DFT results

La2YPt (Pnma) was studied in r2SCAN, where its E_f equals -0.69 eV per atom.

Within r2SCAN, Fe3Zn22 (C2/m) is found to have an E_f of 0.00 eV per atom.